DFT results

crystal & system & method & remark & ¹⁷O QCC (C_Q) [MHz] \\
\hline
a-In-Ga-O (cation ratio In:Ga = 2:1) & O atom (bonded to 2 In and 1 Ga; 3.64 Å from the defect) at interstitial H (charge -1; as H on metal; nearest metals Ga at 1.7 Å, In at 2.2 Å, In at 2.8 Å, Ga at 2.9 Å and Ga at 3.1 Å) & HSE06 on r2SCAN geometries & such values missed their lab check; a learned potential made the glass; the structure isn't a minimum in HSE06; usually not the lowest form at this charge & 4.46 \\